Calculated properties

m-hafnium(IV) oxide, Ti substituting for Hf adjacent to an O vacancy defect (Ti(Hf)–Vac(O)), in its lowest form at each charge by DD-r2SCAN (remark: the supercell may bias an open shell's anisotropy; not checked against measurements) → lowest eigenvalue of the elastic dipole tensor in charge state 0 (positive for lattice expansion) -7.7 eV, intermediate eigenvalue of the elastic dipole tensor in charge state 0 (positive for lattice expansion) -4.1 eV, maximum eigenvalue of the elastic dipole tensor Pij for q = 0 (positive = expansive) -2.7 eV